crystal & symmetry & system & theory & result \\
\hline
rhombohedral Li$_{8}$HfO$_{6}$ & #148 & uniaxial strain ε = +1% along [0001] & MACE-MPA-0 (machine-learned potential) & strain-induced change in total energy 0.453 meV/atom; applied uniaxial stress (σ > 0 for tension) 1.590 GPa \\
rhombohedral Sb & R-3m & +3.6% biaxial strain in the (0001) plane & PBE & strain-induced change in total energy 22.32 meV/atom; mean in-plane normal stress in the tension-positive convention 3.022 GPa \\